compound; space group; system; method; remark; result
InGaZnO4; P2/m; Ga on Zn's site next to a vacancy of Zn, Ga and Zn ordered in rows, charge -1, atom: Ga with 5 O at 1.88 to 2.03 Å, part of the defect; PBEsol ΔSCF on r2SCAN geometries; such values missed their lab check, which had only other elements; ΔBE(Ga 2p) vs. defect-free bulk -0.23 eV
Ga2O3 in the amorphous phase; -; "Ga atom (with a share of the trapped electrons; neighbours O at 1.90, 1.95 and 2.06 Å; nearest metal Ga at 2.63 Å; 1.64 Å from the defect) at an O vacancy (charge 0; the missing O was bonded to 2 Ga; nearest metals Ga at 1.3 Å, Ga at 1.6 Å, Ga at 3.0 Å, Ga at 3.5 Å and Ga at 3.7 Å)"; HSE06 ΔSCF on r2SCAN geometries; "not checked against measurements; a learned potential made the glass; includes a lasting rearrangement of the glass"; Ga 2p core-level shift (CLS) from the mean Ga binding energy in the pristine film 0.23 eV